LAK with a full core hole on r2SCAN geometries run on low-density a-InGaZnO4 model with ρ = 5.24 g·cm⁻³, O atom (neighbours Ga at 1.84 Å (which has 4 O), Zn at 1.88 Å (3 O), In at 2.15 Å (5 O); 2.98 Å from the defect) at an O vacancy (charge +2; the missing O was bonded to 1 In, 1 Ga and 1 Zn; nearest metals In at 2.2 Å, Zn at 2.2 Å, Ga at 2.8 Å, Zn at 3.1 Å and In at 3.5 Å), 1 eV broadening, energy scale calibrated to ZnO's measured peak (remark: not checked against measurements; a learned potential made the glass; includes a lasting rearrangement of the glass) finished: peak cross-section of the O K-edge absorption (1st of 5 peaks) = 1.06 Mb, peak cross-section of the O K-edge absorption (2nd of 5 peaks) = 0.73 Mb, peak cross-section of the O K-edge absorption (3rd of 5 peaks) = 0.52 Mb, peak cross-section of the O K-edge absorption (4th of 5 peaks) = 0.52 Mb, peak cross-section of the O K-edge absorption (5th of 5 peaks) = 0.46 Mb